DFT results

NdFeSi2 (neodymium iron silicide) [No. 63] / DFT-r2SCAN / incompressibility 104 GPa
Y-Sc-Ni-Ru compound YScNiRu [No. 99] / DFT-r2SCAN / second-order elastic constant C11 216 GPa / second-order elastic constant C12 60.1 GPa / second-order elastic constant C13 71.8 GPa / second-order elastic constant C33 202 GPa / second-order elastic constant C44 42.4 GPa / second-order elastic constant C66 47.4 GPa